DFT results

cubic BAs in F4̄3m, under hydrostatic tension by r2SCAN meta-GGA => hydrostatic tensile stress at a mean linear strain of 12% 23.1 GPa, hydrostatic tensile stress at a mean linear strain of 14% 23.7 GPa, hydrostatic tensile stress at a mean linear strain of 16% 23.8 GPa, hydrostatic tensile stress at a mean linear strain of 18% 23.6 GPa, hydrostatic tensile stress at a mean linear strain of 20% 23.1 GPa
WC in P-6m2, WC-type structure, in hydrostatic tension by DFT (PBEsol) => hydrostatic tensile stress at a mean linear strain of 0.8% 9.27 GPa, hydrostatic tensile stress at a mean linear strain of 2% 21.3 GPa, hydrostatic tensile stress at a mean linear strain of 4% 37.2 GPa, hydrostatic tensile stress at a mean linear strain of 6% 48.8 GPa, hydrostatic tensile stress at a mean linear strain of 8% 56.9 GPa, hydrostatic tensile stress at a mean linear strain of 10% 62.3 GPa
cubic CoAl in Pm3̄m, under hydrostatic tension by DFT (PBEsol) => hydrostatic tensile stress at a mean linear strain of 12% 31.4 GPa, hydrostatic tensile stress at a mean linear strain of 14% 32.3 GPa, hydrostatic tensile stress at a mean linear strain of 16% 32.5 GPa, hydrostatic tensile stress at a mean linear strain of 18% 32.3 GPa, hydrostatic tensile stress at a mean linear strain of 20% 31.7 GPa